Simulation summary

Task: estimate the r²SCAN result for Bi substituting for Ge (site 6 of 6) in Ge3C (P3m1) (1 in 24) (remark: doubtful: it includes the strain energy of another functional's geometry).
Answer: energy of substitution 2.33 eV

Q: What does GGA-PBEsol give for the (11-20) surface of CoPt (R-3m) (5.3 Å film)?
A: The work function Φ is 4.82 eV.

Q: What does r2SCAN+D3(BJ)-ATM give for Ti substituting for Hf (TiHf) (site 4 of 5) in CHf$_{5}$N$_{5}$Nb (P3m1, #156) (1 out of 15)?
A: The density of states within about 0.4 eV of the Fermi energy is 0.300 states/eV per atom.

Task: estimate the DFT-LDA result for phenacite-type trigermanium tetranitride (remark: doubtful: it includes the strain energy of another functional's geometry).
Answer: formation energy from the elements -0.46 eV atom⁻¹
Experimentally, Ge3N4 (phase not stated) has a formation enthalpy of -63 kJ/mol, or -0.0933 eV/atom.

Q: What does GGA-PBEsol give for the (010) surface of lautite (CuAsS) (Pnma) (7.5 Å film)?
A: The average nearest-neighbor distance is 2.237 Å, the separation of the film's two opposite outermost atomic planes is 5.927 Å and the smallest interatomic separation is 2.201 Å.

Q: What does PET-OMat-S (machine-learned potential) give for the (100) surface of CoNiCu (Imm2) (4.9 Å film)?
A: The surface energy γ is 2.18 J/m².

Q: What does revPBE+D3(BJ) give for the (010) surface plane of GeN$_{4}$Si$_{2}$ (P2$_{1}$/m, #11) (thickness t = 4.4 Å)?
A: The ionisation energy is 5.63 eV.

Q: What does MACE-MPA-0+D3(BJ) (machine-learned potential) give for a neutral vacant Ta site (VTa) in TaNbO$_{5}$ (tantalum niobium oxide) (P2$_{1}$/m, #11) (28-atom cell, μ$_{i}$ = μ$_{i}$(pure element))?
A: The energy of formation is 13.37 eV.

Q: What does GGA-PBEsol give for the (11-20) surface plane of Cd$_{2}$HgS$_{2}$Se (P3m1, #156) (thickness t = 6.3 Å)?
A: The surface energy γ is 0.36 J/m².

Task: estimate the GGA-PBEsol result for the (110) surface plane of intermetallic Hf$_{2}$MnCo (P4/mmm, #123) (thickness t = 6.6 Å) (remark: doubtful).
Answer: work function Φ 4.34 eV

Q: What does optB86b-vdW give for the (100) surface plane of alpha-sodium azide (thickness t = 8.9 Å)?
A: The EA is 1.62 eV.

Task: estimate the RPBE result for COTi$_{2}$ (R-3m, #166).
Answer: density of states within about 0.2 eV of the Fermi energy 0.417 states/eV per atom

Task: estimate the rev-vdW-DF2 result for the (010) surface plane of CGeSi$_{4}$ (Imm2, #44) (thickness t = 7.2 Å) (remark: doubtful: it includes the strain energy of another functional's geometry).
Answer: surface energy γ 1.23 J/m²

Q: What does PBEsol+U give for F substituting for O (FO) in titanium(IV) oxide (TiO$_{2}$) (P6$_{4}$22, #181) (16.7% F doping)?
A: The total spin moment per cell is 1 Bohr magnetons and the maximum local spin moment is 0.486 Bohr magnetons.

Task: estimate the GGA-PBEsol result for the (110) surface plane of chalcopyrite AISe (thickness t = 4.3 Å).
Answer: ionisation energy 5.85 eV

Q: What does GGA-PBE give for CoHf$_{2}$NiPt$_{2}$Si$_{4}$ (Cm, #8)?
A: The density of states within about 0.4 eV of the Fermi energy is 0.562 states/eV per atom.

Q: What does MACE-MPA-0 (machine-learned potential) give for a free-standing 2D crystal of MgSn$_{3}$O$_{4}$ (magnesium tin oxide)?
A: The formation energy from the elements is -1.60 eV atom⁻¹.

Q: What does GGA-PBE give for a (111) slab of indium metal (In) (approximately 8 Å thick, with Au on the outermost In sites) (remark: doubtful)?
A: The density of states within about 0.2 eV of the Fermi energy is 0.459 states/eV per atom.

Q: What does GGA-PBEsol give for Bi substituting for Sn (BiSn) in MoSnSi (molybdenum tin silicide) (P3$_{2}$12, #153) (1 out of 9)?
A: The lattice parameter a is 4.927 Å, the unit-cell edge length c is 7.015 Å, the mean dopant–neighbour distance over the 10 closest atoms is 2.874 Å and the per-atom volume change ΔV/V$_{0}$ is 1.448 %.

Task: estimate the r²SCAN result for a (001) film of VW2 (about 13 Å thick ({110} on the underlying cubic axes), with Re for the outermost W).
Answer: work function Φ 4.70 eV

Q: What does GGA-PBEsol give for a neutral vacant C site (VC) in B$_{2}$C$_{2}$Y (P4/mbm, #127) (40-atom cell, μ$_{i}$ = μ$_{i}$(pure element))?
A: The energy of formation is 3.33 eV.

Q: What does r²SCAN give for Pt5Rh3 (I4/mmm)?
A: The polycrystalline shear modulus in the Voigt-Reuss-Hill approximation is 96.88 GPa, the Hill-averaged Young's modulus is 260.2 GPa, the Poisson's ratio (Voigt–Reuss–Hill average) is 0.343, the longitudinal wave velocity of the polycrystalline aggregate is 4.727 km s⁻¹, the S-wave velocity of the polycrystalline material is 2.312 km s⁻¹ and the Debye temperature derived from elastic moduli is 315.6 K.

Q: What does GGA-PBE give for Al substituting for Si (AlSi) (site 4 of 4) in TiTaSi$_{4}$ (titanium tantalum silicide) (C2, #5) (1 out of 20)?
A: The energy of substitution is -0.29 eV.

Task: estimate the BLYP result for intermetallic Fe$_{6}$Co$_{4}$NiPt (C2/m, #12).
Answer: net spin moment 2.04 Bohr magnetons per atom